r2SCAN+rVV10 run on thallium iridium oxide (TlIrO3) (space group R-3, rhombohedral) finished: formation enthalpy = -0.83 eV per atom